Q: What does r2SCAN give for an O atom (bonded to 2 In and 1 Zn; to 3 In and 1 Zn without the defect; 3.65 Å from the defect) at interstitial H (charge +1; as a hydroxyl; nearest metals Zn at 2.5 Å, Zn at 2.6 Å, Zn at 2.6 Å, In at 2.6 Å and In at 2.8 Å) in amorphous In-Zn oxide (In:Zn = 1:1) (remark: such values missed their lab check; a learned potential made the glass)?
A: The electric quadrupole coupling constant C_Q of the O-17 nucleus is 5.29 MHz and the electric field gradient asymmetry parameter is 0.39.

Task: estimate the HSE06 on r²SCAN geometries result for an O atom (bonded to 1 Ga and 3 Zn; to 1 Ga and 2 Zn without the defect; 2.57 Å from the defect) at an O vacancy with one H 2.6 Å away (charge -1; as H on metal; the missing O was bonded to 2 In and 2 Zn; the metals nearest to the vacant site are In at 1.6 Å, In at 2.0 Å, Zn at 2.2 Å, Zn at 2.3 Å and Ga at 3.4 Å) in amorphous InGaZnO4 with a low mass density of 5.24 g cm⁻³ (remark: such values missed their lab check; a learned potential made the glass; metals trap two of the electrons, and in HSE06 such forms are almost never as stable as charge +1).
Answer: electric quadrupole coupling constant C_Q of the O-17 nucleus 4.00 MHz

Task: estimate the HSE06 on r²SCAN geometries result for an O atom (bonded to 1 Ga and 2 Zn; 3.33 Å from the defect) at an O vacancy holding two H (charge 0; as two H on metals; the missing O was bonded to 2 Ga and 1 Zn; nearest metals Ga at 1.8 Å, Ga at 1.9 Å, Zn at 2.4 Å, Zn at 2.6 Å and Ga at 3.4 Å) in amorphous gallium zinc oxide with an atomic Ga:Zn ratio of 1:1 (remark: such values missed their lab check; a learned potential made the glass; includes a lasting rearrangement of the glass).
Answer: electric quadrupole coupling constant C_Q of the O-17 nucleus 5.35 MHz

Task: estimate the HSE06 on r²SCAN geometries result for an O atom (bonded to 4 In at 2.10 to 2.21 Å) in amorphous indium gallium oxide with an atomic In:Ga ratio of 3:1 (pristine, quenched model 8) (remark: such values missed their lab check; a learned potential made the glass).
Answer: electric quadrupole coupling constant C_Q of the O-17 nucleus 2.79 MHz